Simulation summary

When the band of the symmetric C-H stretch of CH2 bonded to C and Si (one mode per cell) at the reacting site after the step O-H* + Si(nPr)(OMe)3 → O-Si(nPr)(OMe)2* + MeOH on SiO$_2$(101) (α-cristobalite, 4.9 single silanols/nm²) (cell area 1.6 nm²) is calculated with r2SCAN+rVV10 (remark: not checked against measurements; the product may have lower forms), the infrared band strength per cell for out-of-plane polarisation is 4.1 km/mol. We ran rev-vdW-DF2 on the band of the bend of SiH bonded to four Si (2 modes per cell) at the reacting site after the step BH3(g) → BH2* + H* (at an adatom and the nearest rest atom (bare Si and bare Si)) on clean Si(111)-2×2 with adatoms (cell area 1.5 nm²) (remark: not checked against measurements; the product may have lower forms) and found that its infrared band strength per cell for out-of-plane polarisation is 0.1 km/mol. When the band of the antisymmetric C-H stretch of CH3 bonded to C (4 modes per cell) at the reacting site after the step N-H* + Hf(MeCp)2Me(OMe) → N-Hf(MeCp)2(OMe)* + CH4 on β-Si$_3$N$_4$(0001) functionalized with NH$_2$ at 6.0/nm² and NH at 6.0/nm² (cell area 1.5 nm²) is calculated with r2SCAN+rVV10 (remark: not checked against measurements; the product may have lower forms), the infrared band strength per cell for out-of-plane polarisation is 10 km/mol. When the band of the Si-O stretch of O bonded to two Al and Si (mixed with the skeletal bend at Si bonded to three C and O; one mode per cell) at the reacting site after the step O-H* + SiMe3(NMe2) → O-SiMe3* + HNMe2 on hydroxylated α-Al$_2$O$_3$(0001) (15.3 bridging OH/nm²) (cell area 1.4 nm²) is calculated with rev-vdW-DF2 (remark: not checked against measurements; the product may have lower forms), the infrared band strength per cell for out-of-plane polarisation is 160 km/mol. We ran rev-vdW-DF2 on the band of the Si-Cl stretch of Cl bonded to Si (mixed with the motion of the slab's own bonds; 4 modes per cell) on Si0.5Ge0.5(100)-(2×1), with one Cl on each dimer atom (1.2 nm² cell) (remark: not checked against measurements; one random arrangement of the alloy) and found that its infrared band strength per cell for out-of-plane polarisation is 53 km/mol. We ran DFT-PBEsol on the band of the Si-H stretch of SiH3 bonded to Si (the lower in wavenumber of 2 such; one mode per cell) at the reacting site after the step Si2H6(g) → Si2H5* + H* (at neighbouring atoms of two dimers in one row (bare Ge and bare Ge)) on clean Ge(001)-2×1 (2.6 nm² cell) (remark: not checked against measurements; the product may have lower forms) and found that its infrared band strength per cell for out-of-plane polarisation is 13 km/mol. When the band of the bend of OH bonded to Hf (one mode per cell) at the reacting site before the step O-H* + MoO2Cl2 → O-MoO2Cl* + HCl on hydroxylated monoclinic HfO$_2$($\bar{1}$11) slab carrying 2.3 bridging and 2.3 terminal OH groups per square nanometer (cell area 1.3 nm²) is calculated with r2SCAN+rVV10 (remark: not checked against measurements), the infrared band strength per cell for out-of-plane polarisation is 23 km/mol. When the band of the bend of NH bonded to three Al (the 3rd highest in wavenumber of 3 such; 2 modes per cell) at the reacting site after the step N-H* + HfCl4 → N-HfCl3* + HCl on AlN(10$\bar{1}$0) surface with each top-layer Al capped by one NH$_2$ and each top-layer N by one H (cell area 0.9 nm²) is calculated with DFT-PBEsol (remark: not checked against measurements; the product may have lower forms), the infrared band strength per cell for out-of-plane polarisation is 7.4 km/mol. We ran DFT-PBEsol on the band of the antisymmetric deformation of CH3 bonded to Si (6 modes per cell) at the reacting site after the step O-H* + SiMe3(NMe2) → O-SiMe3* + HNMe2 on hydroxylated bixbyite-type In$_2$O$_3$(111) (3.4 bridging OH nm⁻²) (cell area 1.8 nm²) (remark: not checked against measurements; the product may have lower forms) and found that its infrared band strength per cell for out-of-plane polarisation is 9.3 km/mol.